rhombohedral CoNi3Cu4 [R3m, no. 160] by EAM (force field) (remark: without LO-TO splitting) → maximum zone-center phonon frequency (no LO-TO splitting) 304 cm-1